First-principles data

Formula, System, Method, Remark, Work function [eV]
C, "sheet, two layers, parallel, C over a hollow", LDA, doubtful, 4.5
TaS2, "sheet, two layers, turned 180°, S over S", PBE, -, 5.1